Calculated properties

## low quartz (SiO₂), N-on-O substitution next to a Na interstitial defect, charge -1, spin 1/2, about C1 symmetry, nucleus: O with 2 Si at 1.59 to 1.76 Å and 1 Na at 2.27 Å, 1.76 Å from the atom with the most spin
r2SCAN on HSE06 geometries results
remark: this charge is never the stable one; in a test radical the isotropic part was over 25% off the all-electron value
¹⁷O isotropic hyperfine coupling constant: -172 MHz
¹⁷O dipolar hyperfine coupling T (A∥ = a_iso + 2T): -16.1 MHz

## monoclinic ZrO₂, N-on-O substitution next to a N-on-O substitution, charge -1, spin 1/2, on the O site with 4 Zr at a mean 2.21 Å and the O site with 4 Zr at a mean 2.21 Å, about Ci symmetry, nucleus: O with 3 Zr at 2.04 to 2.13 Å, 2.97 Å from the atom with the most spin, mean of 2 alike
r2SCAN on HSE06 geometries results
remark: this charge is never the stable one; in a test radical the isotropic part was over 25% off the all-electron value
¹⁷O isotropic hyperfine coupling constant: -3.29 MHz
¹⁷O dipolar hyperfine coupling T (A∥ = a_iso + 2T): -1.46 MHz

## α-Al₂O₃, C-on-O substitution next to a Zn-on-Al substitution, charge +2, spin 1/2, about C1 symmetry, nucleus: O with 4 Al at 1.84 to 1.97 Å, 2.62 Å from the atom with the most spin
PBEsol on HSE06 geometries results
¹⁷O isotropic hyperfine coupling constant: -8.87 MHz
¹⁷O dipolar hyperfine coupling T (A∥ = a_iso + 2T): -5.05 MHz
¹⁷O quadrupolar coupling constant C_Q: 2.05 MHz
spin density integrated over the atom's Voronoi cell: 0.031 electrons

## monoclinic HfO₂ (P2₁/c, No. 14), La-on-Hf substitution next to a Zr-on-Hf substitution, charge +2, spin 3/2, about C1 symmetry, nucleus: O with 1 Zr at 2.05 Å, 1 Hf at 2.22 Å, 1 O at 2.31 Å and 1 La at 2.36 Å, 5.96 Å from the atom with the most spin
r2SCAN on HSE06 geometries results
remark: in a test radical the isotropic part was over 25% off the all-electron value
¹⁷O isotropic hyperfine coupling constant: -26.7 MHz
¹⁷O dipolar hyperfine coupling T (A∥ = a_iso + 2T): -24.5 MHz

## HfZrO₄ (Pc, No. 7), La-on-Zr substitution next to a Ti-on-Hf substitution, polar orthorhombic phase, Hf and Zr in alternate (001) planes, charge -2, spin 1/2, about C1 symmetry, nucleus: O with 1 Ti at 2.10 Å, 2 Zr at 2.13 to 2.26 Å and 1 Hf at 2.21 Å, 2.1 Å from the atom with the most spin
r2SCAN on HSE06 geometries results
remark: in a test radical the isotropic part was over 25% off the all-electron value
¹⁷O isotropic hyperfine coupling constant: 0.48 MHz
¹⁷O dipolar hyperfine coupling T (A∥ = a_iso + 2T): -1.52 MHz

## β-Ga₂O₃, K-on-Ga substitution, charge +1, spin 3/2, on the Ga site with 4 O at a mean 1.84 Å, about C1 symmetry, nucleus: O with 3 Ga at 1.86 to 1.99 Å, 5.31 Å from the atom with the most spin
DD-PBE0 on HSE06 geometries results
remark: a lower, rearranged state exists
¹⁷O isotropic hyperfine coupling constant: -14.0 MHz
¹⁷O dipolar hyperfine coupling T (A∥ = a_iso + 2T): -16.6 MHz
¹⁷O quadrupolar coupling constant C_Q: 2.71 MHz
spin density integrated over the atom's Voronoi cell: 0.293 electrons